Formula & Symmetry & System & Method & Remark & Result \\
\hline
NaZr2CH2 & P-3m1 & - & r2SCAN+rVV10 & - & crystallographic density Dx 4.38 g/cm³; ΔE vs. competing phases 200 meV atom⁻¹; atomization energy per atom 4.82 eV/atom; Fermi-level density of states 0.34 per eV per atom \\
ilmenite-type TiSnO3 & R-3 & N on O's site & the study of a defect (r2SCAN+rVV10, against HSE06's band edges) & - & formation energy of the defect with the Fermi level at mid-gap, under growth conditions that favour it 1.31 eV \\
CaLu2ZrS6 & C2/m & - & r2SCAN+rVV10 & - & modulus of elasticity in shear 33 GPa; Young's modulus of elasticity 80 GPa \\
gamma-CuTi-type TiAg (001) surface & - & - & r²SCAN & - & r²SCAN ΔE_ads(F) -1.29 eV \\
LiInO2 & R-3m & H_i defect & a hydrogen-like model (on r2SCAN+rVV10's band mass) & a hydrogen-like estimate & HSE06 donor level of Hi below the conduction band minimum 0.01 eV; ionisation energy of the defect's deepest level with respect to the nearer band edge (HSE06) 0.01 eV \\
Cu3Pb & P4/nmm & - & r²SCAN & - & E_f 0.1 eV/atom \\
LiMgNi2Al3 & I4mm & - & r²SCAN & - & net magnetization 0.0 Bohr magnetons per atom \\
Zn4Ta2O9 & P-3c1 & - & DD-r2SCANH with spin-orbit coupling & - & DD-r²SCANH Eg(min. direct) − Eg(fundamental) 0.07 eV \\
CuIn26As26I & R3m & - & HSEsol & - & E_f -0.3 eV/atom \\
Ca2SnTe3 & P-3m1 & - & r²SCAN & - & calculated bandgap energy 1.6 eV \\
La13Nd6O28 & R3m & - & r²SCAN & - & volume per atom 16 Å^3/atom \\
Li16Zn8Al16Se39 (011) surface & P1 & - & r2SCAN+rVV10 & may be polar & E_surf 0.7 J/m2 \\